Simulation summary

α-cristobalite SiO2(101) with 4.9 single silanols per nm², reaction O-SiH3* + Me2NNH2 → O-SiH2(NHNMe2)* + H2 (co-reactant's ligand exchange; following O-H* + SiH3(NiPr2) → O-SiH3* + HNiPr2; the grafted Si is bonded to one O of the surface), 1.63 nm² cell
functional: transition-state theory on r2SCAN+rVV10
remark: this method missed its lab check on barriers
log10 of the rate constant of crossing the barrier in s⁻¹ (from the adsorbed state, 300 °C): -0.3
log10 of the rate constant of crossing the barrier in s⁻¹ (from the adsorbed state, 400 °C): 1.4